{"compound": "NbNiSi", "space_group": "F-43m", "system": "(110) slab, d_slab = 7.9 Å", "method": "DFT (r2SCAN)", "work function Φ [eV]": 4.79}
{"compound": "C49 HfGe2", "system": "(001) slab, d_slab = 3.8 Å", "method": "DFT (r2SCAN)", "remark": "doubtful", "work function Φ [eV]": 4.49}
{"compound": "B2 ScAl", "space_group": "Pm-3m", "system": "(110) surface, 16.6 Å film", "method": "WC", "work function Φ [eV]": 3.75}
{"compound": "RuO2", "space_group": "P42/mnm", "system": "(001) slab, d_slab = 6.2 Å", "method": "DFT (PBEsol)", "work function Φ [eV]": 4.62, "measured": "RuO2 (tetragonal, P42/mnm): work function 5.2 eV"}
{"compound": "HfSnSe4", "space_group": "P2/m", "system": "free-standing 2D crystal, layer count 2", "method": "DFT-LDA", "work function Φ [eV]": 6.01}
{"compound": "fcc Ir", "system": "(001) slab, d_slab = 3.8 Å", "method": "DFT (r2SCAN)", "work function Φ [eV]": 5.82, "measured": "work function 5.67 eV (fcc, single crystal, (001) face)"}
{"compound": "Ru2Ni", "space_group": "P-3m1", "system": "(11-20) slab, d_slab = 6.6 Å", "method": "DFT (PBE)", "work function Φ [eV]": 4.46}
{"compound": "HfC", "system": "(110)-cut slab, t ≈ 10 Å, outermost C atoms replaced with S", "method": "DFT-LDA", "work function Φ [eV]": 3.88}
{"compound": "TiS2", "space_group": "P-3m1", "system": "free-standing 2D crystal, layer count 2", "method": "rVV10", "work function Φ [eV]": 5.91}
{"compound": "TiMo5", "space_group": "P4/mmm", "system": "(101) surface, 12.0 Å film", "method": "DFT (PBE)", "work function Φ [eV]": 3.75}
{"compound": "Sr2CuO3", "space_group": "Immm", "system": "(001) slab, d_slab = 12.7 Å", "method": "DFT (r2SCAN)", "work function Φ [eV]": 2.19}
{"compound": "HfZrN2", "space_group": "P-6m2", "system": "(11-20) slab, d_slab = 6.3 Å", "method": "DFT (PBEsol)", "work function Φ [eV]": 3.85}
{"compound": "GaAl2", "space_group": "I4/mmm", "system": "(001) slab, d_slab = 5.9 Å", "method": "PBE+D2", "work function Φ [eV]": 4.33}
{"compound": "Lu3Pt2NiBi3", "space_group": "Imm2", "system": "(010) slab, d_slab = 6.9 Å", "method": "DFT (PBEsol)", "work function Φ [eV]": 3.96}
{"compound": "NiAl2", "space_group": "Immm", "system": "(001) slab, d_slab = 8.0 Å", "method": "DFT-LDA", "work function Φ [eV]": 4.07}
{"compound": "MnAu2", "space_group": "I4/mmm", "system": "(110) slab, d_slab = 4.7 Å", "method": "DFT (PBEsol)", "work function Φ [eV]": 4.81}